Calculated properties

Q: What does ωB97M-V/C-PCM//B3LYP-D4 give for Ta-O scission by HOAc (aqueous, Ta2O5 modeled as the cluster TaO(OH)2-OTaO(OH)2) (pathway with the entering group first bound to the metal, at 1 M etchant with 3 more explicit waters) (remark: this method missed its lab check; the change with temperature is unreliable; the metal has fewer neighbors than in many solids, so may react far more easily than its film; the metal may hold too few waters; ωB97M-V's barriers on metals are below measured ones; forms with a further bridge, which can be much lower, were left out)?
A: The log10 of the Eyring rate constant per bond (s⁻¹) at 80 °C and 1 M etchant is 2.5.

Q: What does RPBE give for Ag at the Σ11 (113)[1-10] symmetric tilt grain boundary in fcc Rh (1.19 solute atoms per nm²) (remark: the same calculation in r2SCAN missed its lab check)?
A: The solute segregation energy from its most stable site in bulk Rh to the most favourable segregation site (negative for exothermic segregation) is -0.34 eV.

Q: What does r2SCAN-D4/SMD//B3LYP-D4 give for the aqueous-phase oxidation of Si(SiH3)(OH)2-SiH3 (a model cluster for silicon) by HO2⁻ at the Si-Si bond (4 additional explicit water molecules, 1 M etchant, stepwise oxidation) (remark: this method missed its lab check)?
A: The Gibbs free energy of activation ΔG‡ at 25 °C for the greatest climb from the reactants or any previously reached minimum is 34.9 kJ mol⁻¹ and the log10 of the Eyring rate constant per bond (s⁻¹) at 25 °C and 1 M etchant is 6.7.

Q: What does r2SCAN+rVV10 give for the band of the symmetric C-H stretch of CH2 bonded to C and N (mixed with the symmetric C-H stretch of CH3 bonded to N; one mode per cell) at the reacting site before the step N-Hf(NH2)(NEtMe)2* + NH3 → N-Hf(NH2)2(NEtMe)* + HNEtMe (earlier: Hf(NEtMe)4 binds at N-H and loses NEtMe as HNEtMe, then NH3 replaces the grafted group's NEtMe with NH2, releasing HNEtMe) on β-Si3N4(0001) covered with NH2 (6.0 nm⁻²) and NH (6.0 nm⁻²) (cell area 1.5 nm²) (remark: such values missed their lab check in r2SCAN+rVV10)?
A: The harmonic vibrational frequency is 2893 cm⁻¹ and the 0→1 transition wavenumber (Morse oscillator estimate) is 2755 cm⁻¹.